According to PBE-D3, Si in MFS-type silica with 3 Ge has a CH<sub>3</sub>CN binding energy of 59.9 kJ/mol, a density ρ of 2.01 g/cc and a limiting pore diameter of 4.4 angstrom.